compound, symmetry, functional, N(E_F) with SOC [per eV per atom], spin-orbit-corrected cohesive energy E_coh [eV atom⁻¹]
W2Mn3Si, R-3m, r2SCAN, 0.51, 5.05